platinum bismuth selenide (Pt2BiSe3) (space group R-3m), Sn_Bi, substituted fraction x = 1/4 by OFR2 → density of states within about 0.4 eV of the Fermi level 0.430 states/eV per atom
Ti-Au-Al compound TiAuAl (space group Cmcm) by PBEsol+DMFT → largest lasting moment of a d shell in the paramagnet 0.436 μB, largest instantaneous moment of a d shell 1.709 μB, mass enhancement of the quasiparticles 1.347
cesium magnesium cadmium arsenide (CsMg3CdAs3) (space group Pmm2), V_Cs^0, 32-site supercell, all Δμ = 0 relative to the elemental phases by DFT (r2SCAN) → defect formation energy 3.24 eV
lanthanum tin antimonide (La10Sn3Sb3) (space group P-62m) by DFT (r2SCAN) → lattice constant a 9.560 Å, lattice constant c 6.842 Å